orthorhombic CrCo2Br6 [Pnnm, no. 58] | r2SCAN+U+rVV10 | ΔEf -0.72 eV/atom